Simulation summary

1. MoCo3 [P63/mmc], constrained to the MoRh3 lattice: PBEsol+DMFT largest long-lived d-shell local moment in the paramagnetic state 0.483 Bohr magnetons, max. instantaneous d moment 1.867 Bohr magnetons, QP mass enhancement 1.980
2. LiTlRuH6 [P312]: PBEsol+DMFT largest long-lived d-shell local moment in the paramagnetic state 0.000 Bohr magnetons, max. instantaneous d moment 1.390 Bohr magnetons
3. YNiHgGe2 [I-4m2], biaxially strained by +1.5% in the (001) plane: PBEsol+DMFT largest long-lived d-shell local moment in the paramagnetic state 0.037 Bohr magnetons, max. instantaneous d moment 0.948 Bohr magnetons, QP mass enhancement 1.157
4. LiTiZnGa [Pmmm]: PBEsol+DMFT largest long-lived d-shell local moment in the paramagnetic state 0.269 Bohr magnetons, max. instantaneous d moment 1.716 Bohr magnetons, QP mass enhancement 1.218